Simulation summary

According to HSE06+BSE, Al2InN3 (Imm2) (under biaxial strain of -0.5% in the (010) plane) has a refractive index at 589 nm with excitons of 2.401.